Within r2SCAN on HSE06 geometries, Mn replacing Al (MnAl) in wurtzite aluminium nitride (space group P6_3mc) (charge 0, spin 2, about C3v symmetry, nucleus: Al with 4 N at 1.86 to 1.90 Å, 3.13 Å from the atom with the most spin, mean of 6 alike) (remark: the isotropic part lacks core polarization) is found to have an isotropic ²⁷Al HFCC of 5.04 MHz and a b(²⁷Al) = (A_∥ − A_iso)/2 of 0.67 MHz.
Within r²SCAN, Os diffusion by exchange with a vacancy in Al (aluminium) (space group Fm-3m) (on the Al sublattice, in a pair with one Al vacancy) is found to have a μ(Os) at the transition state of 0 μ_B, a defect relaxation volume in the saddle-point configuration of -3.7 Å³ and a d_min(Os-Al) at the TS of 2.43 angstrom.
Within rev-vdW-DF2, AlFI3* → AlI3* + F* on the Al-terminated D0₂₃ ZrAl3(110) surface (remark: this method missed its lab check; DFT didn't follow the whole path) is found to have an E_TS − E_IS, with the adsorbed reactant as initial state of 0.66 eV.
Within PBEsol, the band of the Si-N stretch of NH2 bonded to Si (mixed with the motion of the slab's own bonds; one mode per cell) at the reacting site after the step N-H* + SiMe3(NMe2) → N-SiMe3* + HNMe2 on β-Si3N4(10-10) with 4.5 NH2 and 4.5 NH per nm² (1.3 nm² cell) (remark: not checked against measurements; the product may have lower forms) is found to have a surface-normal component of the infrared intensity per cell of 0.4 km/mol.
An O atom (bonded to 4 Zn; to 5 Zn without the defect; 1.77 Å from the defect) at interstitial H (charge +1; as a hydroxyl; nearest metals Zn at 2.5 Å, Zn at 2.5 Å, Zn at 2.6 Å, Zn at 2.8 Å and Zn at 2.9 Å) in Ga-Zn-O in the amorphous phase (Ga:Zn at. ratio 1:5) was studied in r²SCAN (remark: not checked against measurements; a learned potential made the glass; includes a lasting rearrangement of the glass; without the cell's charged background, about 0.2 eV higher per unit of positive charge; with the core hole its sign may differ), where its initial-state O 1s binding energy relative to the average for oxygen in the defect-free film equals -0.26 eV and its initial-state oxygen 1s core-electron binding energy minus that of the same atom without the defect equals 0.23 eV.
Within r2SCAN+rVV10 with HSE06 band edges, Fe replacing Pb (FePb) in rocksalt lead monoselenide (Δμ_i = 0 for all elements, relative to the elemental phases) (remark: not checked against measurements) is found to have a ΔH_f (E_F = E_VBM + E_g/2) of 1.59 eV and a preferred defect charge q with the electron chemical potential at mid-gap of 0.00 e.
the gas-phase ion-pair formation e⁻ + YCl3(NMe3) → YCl2(NMe3)⁺ + Cl⁻ + e⁻ was studied in r2SCAN-D4//ωB97X-D3(BJ) (remark: not checked against measurements), where its thermochemical threshold at 0 K equals 7.48 eV.
Within HSE06, interstitial O in amorphous In-Zn oxide (In:Zn = 1:2) (Fermi level at the conduction band minimum, against ½O2) (remark: a learned potential made the glass; not checked against measurements, and a related check on crystals missed) is found to have a SD of E_form over sites (charge state -2) of 0.38 eV.
Within HSE06 ΔSCF on r2SCAN geometries, a defect pair of Ge replacing Ga and In replacing Ga (GeGa–InGa) in α-gallium mononitride (charge +1, atom: Ge with 4 N at 1.86 to 1.89 Å, part of the defect) (remark: such values missed their lab check) is found to have a Ge 2p XPS chemical shift vs. Ge on the Ga site (q = +1) of -0.05 eV.
the reaction Ni(CH2CHCH)* → Ni* + CH2CHCH* on Ni-terminated δ-Ni2Si(100) (axes b < a < c) precovered with 8.6 SiCl per nm² (1.05 nm² cell) was studied in rev-vdW-DF2 (remark: this method puts whole depositions too far uphill; the layer rearranges into a higher form than its reference, and a lower one may exist; the layer rearranges into a lower form than its reference; the surface itself rearranges; the layer has a lower arrangement that the search missed), where its ΔE_rxn (species adsorbed separately) equals 1.58 eV.
Within r2SCAN+rVV10, the reaction Si-O + HCl → Si-Cl + H-O of one molecule with one Si-O bond in densified amorphous SiO2 (at one 1.63 Å bond picked as typical, with the attacked Si bonded to 4 O, and the leaving O to 2 Si at an angle of 124° to the bond, with the molecule beside it, before it reacts) (remark: the glass is a bond-switching model) is found to have a separation between the Si under attack and the departing O of 1.62 angstrom, a r(Si_attacked–Cl_molecule) of 3.36 angstrom, a distance between the Cl of the molecule and the transferred H of 1.30 angstrom and an O···H distance (leaving atom to transferred atom) of 3.01 angstrom.
Within G0W0@ωB97X-D3(BJ)//ωB97X-D3(BJ), gaseous YOF (name: fluorooxoyttrium) (remark: not checked against measurements) is found to have a BE of occupied level 7 (levels counted from the highest, degeneracies grouped) of 32.7 eV and a BE of occupied level 8 (levels counted from the highest, degeneracies grouped) of 34.5 eV.
the wet-etch step in which aqueous H2O2 breaks the V-O bond of the V2O5 cluster model VO(OH)2-OVO(OH)2 while keeping its own O-O bond (3 additional explicit waters, etchant concentration 1 mol/L, via initial coordination of the entering group to the metal) was studied in LC-ωPBE-D3(BJ)/SMD//B3LYP-D4 (remark: this method missed its lab check; includes the metal's uptake of water; the metal may hold too few waters; forms with a further bridge, which can be much lower, were left out), where its first transition-state free energy referenced to the reactants at infinite separation (vanadium–oxygen bond formation, 25 °C) equals 39.7 kJ mol⁻¹, its TS2 free energy referenced to the free reactants (H-transfer step, T = 25 °C) equals 41.1 kJ mol⁻¹, its ΔG of the second intermediate vs. separated reactants (bond intact, new ligand other than H2O on the metal, 25 °C) equals 18.9 kJ mol⁻¹ and its ΔG(TS3, H transfer) vs. separated reactants at 25 °C equals 30.1 kJ mol⁻¹.
a vacant O site near the interface of SiO2 on the (001) surface of Si0.5Ge0.5 strained to Si (5.7 Å into the amorphous SiO2 from interface 1, total charge 0, reaction: Si-Si + a free H atom → Si• + H-Si, or a bridge of H) was studied in r²SCAN (remark: one path at one site in one model; not checked against measurements), where its TS energy vs. the neutral site alone plus a free H atom equals -0.09 eV and its product-state energy relative to the neutral site and a H atom in vacuum equals -1.79 eV.
Within HSE06 at r2SCAN's lattice, Cl on As's site in zinc-blende GaAs (space group F-43m) (charge 0, C2v symmetry) is found to have an average Cl–Ga bond length (2 bonds of the defect Cl, 64-site supercell, single k-point) of 2.409 angstrom.
Cd replacing Ge (CdGe) in rutile germanium(IV) oxide (lowest-energy configuration for each charge state) was studied in HSE06 (remark: the supercell may bias an open shell's anisotropy; not checked against measurements), where its strain derivative of the defect formation energy, dE_f/dε, for biaxial tension in the (001) plane, q = -1, E_F at the VBM equals -269 meV/% and its ∂E_form/∂ε for [100] uniaxial loading with free lateral relaxation, tensile strain positive, charge -1, Fermi energy at the VBM equals -74 meV/%.
An ordered monolayer of the phosphonic acid C11H25O4P (R-PO(OH)2 → RPO3H* + H*, R = 11-hydroxyundecyl, H* on a surface anion) on uncovered (110) surface of SnO2 with the rutile structure was studied in optB88-vdW on rev-vdW-DF2 geometries (remark: not checked against measurements; sensitive to the slab's thickness; a small difference, which magnifies errors; at one density or more, a proton has passed between the heads, so the equation gives their average form; at one density or more, protons moved, so the layer isn't quite the equation's product), where its incremental reaction energy per added molecule (2.33 → 3.11 nm⁻², negative if exothermic) equals -3.7 eV.
A Cl atom (bonded to 2 Zn of the surface) of reacted BCl3 (split into BCl2 (on O and Zn) and Cl (on Zn)) on wurtzite (B4) ZnO with a bare (10-10) surface (surface coverage 0.75 nm⁻²) was studied in r2SCAN on r2SCAN+rVV10 geometries (remark: other products may be lower), where its initial-state Bader charge of Cl (no core hole) equals -0.61 e, its Bader charge on Cl in the core-hole state, including the charge of the hole equals 0.06 e and its Bader electron gain ΔN of the adsorbate in response to core ionization (overestimates the transferred charge) equals 0.30.
A Zn atom (bonded to 5 O; 3.64 Å from the defect) at interstitial H (charge -1; as H on metal; nearest metals In at 1.8 Å, In at 1.9 Å, In at 2.8 Å, Ga at 3.1 Å and In at 3.5 Å) in amorphous multicomponent oxide with In, Ga and Zn cations in a mole ratio of 5:1:6 was studied in r²SCAN (remark: not checked against measurements; a learned potential made the glass; usually not the lowest form at this charge; includes a lasting rearrangement of the glass; without the cell's charged background, about 0.2 eV higher per unit of positive charge; with the core hole its sign may differ), where its initial-state Zn 1s binding energy relative to the average for zinc in the defect-free film equals -0.11 eV and its initial-state zinc 1s core-electron binding energy minus that of the same atom without the defect equals -0.20 eV.
Within RPBE//rev-vdW-DF2, Ru(C2H5)Cp(CO)2 adsorbed on Ru(10-15) precovered with 8.9 CO per nm² (surface cell area 1.69 nm²) (remark: the same calculation in rev-vdW-DF2 missed its lab check on clean surfaces; it binds differently on the clean surface) is found to have a change in adsorbate binding energy from the clean surface (positive = weakened, negative = strengthened) of 2.71 eV.
Within ωB97M-V/C-PCM//B3LYP-D4, NH2O⁻-induced splitting of GeH(OH)2-SiH3 (SiGe model cluster) at its Ge–Si bond under aqueous conditions (microsolvated by 3 extra waters, 1 mol/L etchant, associative route) (remark: this method missed its lab check) is found to have a free energy of the pre-reaction complex with respect to the isolated reactants at 25 °C of -12.5 kJ mol⁻¹, a Gibbs energy of activation for TS1 measured from the separated reactants (Ge-O formation and H transfer, 25 °C) of 13.5 kJ mol⁻¹, a G(first intermediate, adduct) − G(separated reactants) at 25 °C of -2.9 kJ mol⁻¹, a Gibbs free energy of TS2 (Ge–Si bond cleavage) relative to the separated reactants at 25 °C of 67.8 kJ mol⁻¹, a ΔG(separated reactants → Int2) at 25 °C, with the bond cleaved and a new substituent on the central atom of 52.5 kJ mol⁻¹ and a ΔG(TS3, H transfer) vs. separated reactants at 25 °C of 66.3 kJ mol⁻¹.
gaseous Ni(OH)(dmamp)⁺ (cation of: (1-dimethylamino-2-methyl-2-propoxo)(hydroxo)nickel) was studied in ωB97M-V//ωB97X-D3(BJ), where its multiplicity of the electronic ground state equals 2.
Within r2SCAN+rVV10 with HSE06 band edges, interstitial W in orthorhombic Sb2Se3 (space group Pnma) (in the growth that favours it most, with chemical potentials relative to the elements of -0.88 eV for W) (remark: a lower state may be missing; not checked against measurements) is found to have a defect formation energy ΔH_D,q (q = +5, E_F = E_V) of -0.56 eV, a defect formation energy ΔH_D,q (q = +4, E_F = E_V) of -0.02 eV, a defect formation energy ΔH_D,q (q = +3, E_F = E_V) of 0.60 eV, a defect formation energy ΔH_D,q (q = +1, E_F = E_V) of 2.42 eV, a defect formation energy ΔH_D,q (q = 0, E_F = E_V) of 3.20 eV and a defect formation energy ΔH_D,q (q = -1, E_F = E_V) of 4.22 eV.
An O atom (in C5O5W; bonded to C; O-C 1.13 Å) of the adsorbed product of the step W(CO)6 → W(CO)5* + CO* on bare Pt(111) (coverage 0.94 per nm²) was studied in RPBE ΔSCF on r2SCAN+rVV10 geometries (remark: its lab check passed, but had no case like this; the program warned about the relaxation's electronic state; the product may have lower forms; a charge-transfer final state, so the main line may lie higher), where its O 1s binding energy (referenced to the Fermi level, calibrated to one measured line) equals 532.58 eV.